[r²SCAN] orthorhombic intermetallic YZn (space group Cmcm): absorption of a small sphere in water (400 to 700 nm) = 30 μm²/μm³, absorption of a small sphere in water (700 to 1350 nm) = 6.5 μm²/μm³
[r²SCAN] orthorhombic intermetallic Co2Rh3Pt3 (space group Pmmm): mean Bader charge (Co) = 0.65 e, mean Bader charge (Rh) = -0.02 e, mean Bader charge (Pt) = -0.42 e
[r2SCAN+rVV10] trigonal Sn4SbTe7 (space group P-3m1): resistivity times mean free path along worst axis = 46.8 ×10⁻¹⁶ Ω m²
[r²SCAN] orthorhombic Sm7VO4Se8 (space group Pbam): electron mass (along c) = 5.0 m_e
[r2SCAN+rVV10 shifted to the HSE06 gap] Ca2LaPaBi4 (space group P2/m): refractive index at long wavelengths = 4.29, electronic permittivity = 18.4, refractive index at 589 nm = 3.34, birefringence at long wavelengths = 0.309, birefringence at 589 nm = 0.263, onset of direct absorption at 1 per μm = 0.47 eV
[r²SCAN] cubic intermetallic La2Rh3Bi2 (space group I213): mean Bader basin volume (La) = 22.6 Å³, mean Bader basin volume (Rh) = 21.5 Å³, mean Bader basin volume (Bi) = 31.6 Å³
[r²SCAN] GdGaF6 (space group R-3): mean Bader charge (Gd) = 2.40 e, mean Bader charge (Ga) = 2.23 e, mean Bader charge (F) = -0.77 e
[r²SCAN] CrNi5Sb (space group P4/mmm), 121Sb Mössbauer spectrum: isomer shift against InSb (Sb) = 1.54 mm/s, quadrupole coupling (Sb) = 4.09 mm/s, field gradient Vzz (Sb) = -9.33 ×10²¹ V/m², field gradient's asymmetry (Sb) = 0.00
[r2SCAN shifted to the HSE06 gap] Sr2YbOsO6 (space group P21/c): theoretical onset above band gap = 0.23 eV, onset of direct absorption at 10 per μm = 2.41 eV, direct absorption at 589 nm = 0.00 per μm, efficiency of an ideal solar cell 0.5 μm thick by direct absorption = 12.9 %
[r²SCAN] orthorhombic intermetallic Y5PdGa2 (space group Pbam): mean Bader basin volume (Y) = 18.8 Å³, mean Bader basin volume (Pd) = 37.7 Å³, mean Bader basin volume (Ga) = 36.9 Å³
[r2SCAN+rVV10] tetragonal AuSn5Te4 (gold tin telluride) (space group I4/mmm): unscreened plasma energy of free electrons = 4.22 eV, least unscreened plasma energy over polarisations = 4.13 eV, lowest plasmon = 14.75 eV, plasmonic quality −ε1/ε2 at 633 nm = 0.59, sunlight absorbed by an opaque piece = 31 %, daylight through a 10 nm film = 15 %
[r2SCAN+U] rhombohedral Co3B7O13Cl (space group R3c): largest spin moment within a sphere = 2.60 μB, mean spin splitting in the top 1 eV of filled states = 0.020 eV, mean spin splitting in the bottom 1 eV of empty states = 0.008 eV, best other order less best altermagnet = 0.5 meV per magnetic atom